DFT results

PBE+D3(BJ) predicts that K2Na2OCl2 [I4/mmm, no. 139] (remark: doubtful) has a directionally averaged hole effective mass (harmonic mean) of 1.516 m₀.

GGA-PBEsol gives HfSi5C6 [P3m1, no. 156] a directionally averaged hole effective mass (harmonic mean) of 0.772 m₀.